Simulation summary

We ran DFT-HSE06 on carbon interstitial near the heterointerface of an amorphous SiO2 film on amorphous InGaZnO4 (on the amorphous InGaZnO4 side of interface 2 at 1.4 Å, 1 Ga + 2 O neighbours in the +2 state and 2 O + 1 Zn in the 0 state) (remark: one site in one model; the glass itself may hold the carrier; includes a wider rearrangement of the stack; the defect moves or rebonds away from this site; not converged with the cell's size; this method missed its lab check) and found that its E(+2/0) − EV, with EV of amorphous InGaZnO4 is 2.27 eV, its depth of the (+2/0) defect level below the conduction band edge of amorphous InGaZnO4 is 0.35 eV, its E(+2/0) − EV, with EV of amorphous SiO2 is 3.43 eV and its depth of the (+2/0) defect level below the conduction band edge of amorphous SiO2 is 4.04 eV.
When Zn on Hf's site near the interface of amorphous HfO2 on amorphous InGaZnO4 (2.6 Å into the amorphous HfO2 from interface 2, at a site bonded to 6 O) is calculated with HISS (remark: one site in one model; the glass itself may hold the carrier; includes a wider rearrangement of the stack; involves a charge at which the stack's own anions bond to each other; not converged with the cell's size; the same calculation in HSE06 missed its lab check), the E(+2/+1) − EV, with EV of amorphous InGaZnO4 is 0.91 eV.